Calculated properties

crystal & symmetry & case & functional & remark & result \\
\hline
Hf2ZrTiO8 & #25 & - & DFT-PBE & doubtful: it includes the strain energy of another functional's geometry & formation energy -3.33 eV per atom \\
NiCu3Al & #160 & in the unit cell of AgCu3Al & DFT-PBE & - & density of states within about 0.2 eV of the Fermi level 0.578 states/eV per atom; spin polarisation near the Fermi level -28.52 %; largest spin moment on one atom 0.348 μB; Drude plasma energy (mean over directions) 5.582 eV; Drude plasma energy (in the basal plane) 5.739 eV; Drude plasma energy (along c) 5.255 eV \\
wurtzite SiGe & P63mc & -4.5% uniaxial strain along [11-20] & PET-OMAD-S (machine-learned potential) & - & volume 20.6 Å³ per atom \\
Sr2ZrTiO6 & #123 & - & SCAN & - & calculated band gap 2.16 eV \\
Bi3Sb3Te4Se2 & #156 & - & DFT-PBE & doubtful: it includes the strain energy of another functional's geometry & formation energy -0.14 eV per atom \\
Pb4SnSe4Te & R3m & - & DFT (LDA) & - & volume 28.7 Å³ per atom \\
WCu & #166 & - & DFT-PBEsol & - & density 14.75 g/cm³; mean distance to the nearest neighbour 2.678 Å; lattice constant a 2.678 Å; lattice constant c 13.45 Å; mean distance from the W site to its 12 nearest neighbours 2.701 Å \\
ScGaAl2O6 & R3 & - & SCAN & - & electron effective mass 0.45 electron masses \\
HfZrTiN3 & #156 & under biaxial strain of +0.75% in the (0001) plane & DFT-PBE & - & strain normal to the (0001) plane -0.595 % \\
Mo6C5 & #12 & - & SevenNet-0 (machine-learned potential) & - & formation energy -0.12 eV per atom \\
SiCO4 & #65 & - & PBE+D3(BJ) & - & formation energy -0.92 eV per atom \\
Ga3Se2S & #8 & - & PBE+D3(BJ) & - & formation energy -0.61 eV per atom \\